We ran HSE06 hybrid DFT on the Tc interstitial (Tc_{i}) in diamond cubic Si [No. 227] (charge -1, spin 1, about Td symmetry, nucleus: Si with 4 Si at 2.35 to 2.36 Å, 5.93 Å from the atom with the most spin, mean of 12 alike) (remark: sensitive to the k-mesh) and found that its site spin magnetisation (Voronoi-cell integration) is 0.009 electrons, its local s-channel spin population (PAW-sphere projection) is 0.001 electrons and its N_p↑ − N_p↓ in the atom's PAW sphere is 0.002 electrons.